Calculated properties

[r2SCAN+rVV10] Nb_3 on single-layer WSe2, best structure from the search, no reaction with the substrate (remark: this method missed its lab check; the intact adatom is only metastable): energy gain per atom on clustering of isolated adatoms (positive if clustering is favorable) = 1.73 eV, adatom detachment energy (one atom, final state an isolated adatom) = 3.20 eV
[LAK on r2SCAN geometries] amorphous indium gallium zinc oxide with an atomic ratio of In:Ga:Zn = 2:2:1, O atom (bonded to 2 In and 1 Ga; 3.11 Å from the defect) at interstitial H (charge -1; as a hydroxyl; nearest metals In at 2.6 Å, Ga at 2.7 Å, In at 2.8 Å, Ga at 2.8 Å and In at 2.8 Å) (remark: such values missed their lab check; a learned potential made the glass; metals trap two of the electrons, and in HSE06 such forms are almost never as stable as charge +1; includes a lasting rearrangement of the glass): ¹⁷O QCC (C_Q) = 4.23 MHz